Calculated properties

Hf2Zr2Zn3Ga (No. 69) was studied in r2SCAN, where its net spin moment equals 0.0 μB/atom.
LuAgPb (No. 189) was studied in r2SCAN, where its net spin moment equals 0.0 μB/atom.
CaZn2N2 (No. 73) was studied in r2SCAN, where its net spin moment equals 0.0 μB/atom.
Within r2SCAN, LiCaN (No. 63) is found to have a net spin moment of 0.0 μB/atom.
Within PBE, Ba2LaBiSe2 (No. 139) is found to have a net spin moment of 0.0 μB/atom.
Cs3W2Cl9 (No. 160) was studied in r2SCAN+U, where its net spin moment equals 0.0 μB/atom.
Within r2SCAN+rVV10, AlGeSe (No. 186) is found to have a net spin moment of 0.0 μB/atom.
CaMnCoGe2 (No. 123) was studied in PBE, where its net spin moment equals 0.0 μB/atom.
Within r2SCAN+rVV10, MoIBr3 (P-1) is found to have a net spin moment of 0.0 μB/atom.
Na3Li2Co3N3 (No. 189) was studied in r2SCAN, where its net spin moment equals 0.0 μB/atom.
Rb3Pd2Sc3Se10 (No. 8) was studied in r2SCAN+rVV10, where its net spin moment equals 0.0 μB/atom.
ThUBiN (No. 129) was studied in r2SCAN, where its net spin moment equals 0.0 μB/atom.
Cu2MnGeTe4 (No. 121) was studied in r2SCAN, where its net spin moment equals 0.0 μB/atom.
CuTaS2 (No. 160) was studied in r2SCAN, where its net spin moment equals 0.0 μB/atom.
Ta3Co (No. 121) was studied in PBE, where its net spin moment equals 0.0 μB/atom.
K2ThF6 (P-62m) was studied in HSE06, where its net spin moment equals 0.0 μB/atom.
Sc2In3 (No. 83) was studied in r2SCAN (remark: the magnetic order is undecided), where its net spin moment equals 0.1 μB/atom.
Within r2SCAN, Mn2P (No. 62) (remark: the magnetic order is undecided) is found to have a net spin moment of 1.7 μB/atom.
Within r2SCAN, K3Al2H9 (No. 164) is found to have a net spin moment of 0.0 μB/atom.
PmCuSi (P63/mmc) was studied in r2SCAN (remark: 4f moments left out), where its net spin moment equals 0.0 μB/atom.
Within r2SCAN, CaMnF5 (C2/c) is found to have a net spin moment of 0.0 μB/atom.
NeSrTa2O6 (No. 38) was studied in HSE06, where its net spin moment equals 0.0 μB/atom.
Co3Ni3N2 (No. 150) was studied in PBEsol (remark: the magnetic order is undecided), where its net spin moment equals 0.0 μB/atom.
Within PBE, YTiBSe (P63mc) is found to have a net spin moment of 0.0 μB/atom.
KSn2I5 (Ima2) was studied in r2SCAN+rVV10, where its net spin moment equals 0.0 μB/atom.
La2AgO4 (No. 64) was studied in r2SCAN, where its net spin moment equals 0.0 μB/atom.
LuTiTaO6 (No. 33) was studied in r2SCAN, where its net spin moment equals 0.0 μB/atom.
MnTe (No. 164) was studied in r2SCAN+rVV10, where its net spin moment equals 0.0 μB/atom.
CaPb3 (Pm-3m) was studied in r2SCAN, where its net spin moment equals 0.0 μB/atom.
ordered Na0.5Li0.5Si (No. 15) was studied in r2SCAN, where its net spin moment equals 0.0 μB/atom.
Within r2SCAN, Cu3Au-type HfIr3 is found to have a net spin moment of 0.0 μB/atom.
Within r2SCAN+rVV10, CsTaB2O6 (No. 8) is found to have a net spin moment of 0.0 μB/atom.